Calculated properties

Sn:HfO2 in the antipolar Pbca phase, 6.25 cation% Sn, clamped to the polar phase's (001) plane at 0% biaxial strain, in its own lowest orientation, one quasi-random Hf30Sn2O64 cell by DFT-PBEsol (remark: not checked against measurements) => shortest lattice parameter of the pseudocubic cell 4.996 Å, intermediate pseudo-cubic cell parameter 5.017 Å, maximum pseudocubic lattice parameter 5.234 Å
antipolar orthorhombic (Pbca) ZrO2 with Ta on 6.25% of the cation sites and N on 3.12% of the anion sites, stress-free, one quasi-random Zr30Ta2O62N2 cell by DFT-PBEsol (remark: not checked against measurements) => shortest lattice parameter of the pseudocubic cell 5.014 Å, intermediate pseudo-cubic cell parameter 5.068 Å, maximum pseudocubic lattice parameter 5.238 Å
HfO2:Ti (Pca2₁, Ti on 12.5% of cation sites), clamped to the polar phase's (001) plane at +2% biaxial strain, in its own lowest orientation, one quasi-random Hf28Ti4O64 cell by DFT (LDA) (remark: not checked against measurements) => shortest lattice parameter of the pseudocubic cell 4.885 Å, intermediate pseudo-cubic cell parameter 5.036 Å, maximum pseudocubic lattice parameter 5.259 Å
HfO2 in the tetragonal P42/nmc structure with S substituted on 6.25% of the anion sites, stress-free, Hf32O60S4 cell by DFT-PBEsol (remark: not checked against measurements; the tetragonal cell is distorted, and is tetragonal only on average) => shortest lattice parameter of the pseudocubic cell 5.135 Å, intermediate pseudo-cubic cell parameter 5.143 Å, maximum pseudocubic lattice parameter 5.274 Å
P21/c ZrO2 with 6.25% of the cations replaced by Zn and 6.25% by Mo, stress-free, one quasi-random Zr28Zn2Mo2O64 cell by DFT-PBEsol (remark: not checked against measurements) => shortest lattice parameter of the pseudocubic cell 5.109 Å, intermediate pseudo-cubic cell parameter 5.190 Å, maximum pseudocubic lattice parameter 5.279 Å
non-polar orthorhombic Hf0.5Zr0.5O2 (space group Pbcn) co-doped with 6.25 cat.% Ba and 12.5 cat.% Nb, stress-free, one quasi-random Hf13Zr13Nb4Ba2O64 cell by r2SCAN+rVV10 (remark: not checked against measurements) => shortest lattice parameter of the pseudocubic cell 4.970 Å, intermediate pseudo-cubic cell parameter 5.229 Å, maximum pseudocubic lattice parameter 5.658 Å
non-polar orthorhombic (Pbcn) Hf0.5Zr0.5O2 with Se on 3.12% of the anion sites, stress-free, one quasi-random Hf16Zr16O62Se2 cell by r2SCAN+rVV10 (remark: not checked against measurements) => shortest lattice parameter of the pseudocubic cell 5.007 Å, intermediate pseudo-cubic cell parameter 5.232 Å, maximum pseudocubic lattice parameter 5.709 Å
polar orthorhombic (Pca21) HfO2 with Sc on 6.25% of the cation sites and compensating vacancies on 1.56% of the O sites, clamped to the polar phase's (001) plane at +3% biaxial strain, in its own lowest orientation, one quasi-random Hf30Sc2O63 cell by DFT (LDA) (remark: not checked against measurements) => shortest lattice parameter of the pseudocubic cell 4.879 Å, intermediate pseudo-cubic cell parameter 5.126 Å, maximum pseudocubic lattice parameter 5.329 Å